First-principles data

## CdZn4S2Se3 (R3m)
HISS results
calculated smallest direct gap: 2.747 eV

## hexagonal Pd6SiSb2 (P-62m, #189)
DFT (PBEsol) results
lowest optical phonon at the zone centre (negative if imaginary): 73.50 cm⁻¹

## tetragonal La2NiGa10 (I4/mmm, #139), neutral Vac(Ga) (site 1 of 4), calculated in a cell of 26 atoms
DFT (LDA) results
density of states within about 0.4 eV of the Fermi level: 0.323 states/eV per atom

## monoclinic Al3PAs2 (C2, #5), neutral Vac(Al) (site 3 of 3), 48-atom supercell, elemental reference states
DFT (LDA) results
remark: doubtful: it includes the strain energy of another functional's geometry
defect formation energy: 4.64 eV

## Pb2CdSnTe4 (R3m), (11-20) surface, 11.2 Å film
MS1 results
remark: doubtful: it includes the strain energy of another functional's geometry
surface energy: 0.28 J/m2

## tetragonal Rh5Sn7 (I4mm, #107), neutral Vac(Rh) (10-fold site), calculated in a cell of 36 atoms
HISS results
density of states within about 0.4 eV of the Fermi level: 0.291 states/eV per atom

## trigonal ordered Hf0.8Ti0.2Se2 (P-3m1, #164), neutral Vac(Se) (site 1 of 5), 45-atom supercell, elemental reference states
r²SCAN+D3(BJ) results
defect formation energy: 4.11 eV

## tetragonal Zr2PdGe2 (P4/mbm, #127)
DFT (PBEsol) results
shear modulus (Hill average): 79.54 GPa
Young's modulus (Hill average): 203.1 GPa
elastic constant C11: 234.5 GPa
elastic constant C12: 103.9 GPa
elastic constant C13: 117.4 GPa
elastic constant C33: 217.9 GPa